Computed values

According to r²SCAN, CaNb2S4 (Pbcm) has an electron density of states mass of 1.4 m_e, an effective density of conduction states at 300 K of 4e+19 per cm³, a distance to the next conduction band of 0.00 eV, a hole mass of 0.60 m_e, a hole density of states mass of 0.60 m_e and an effective density of valence states at 300 K of 1.2e+19 per cm³.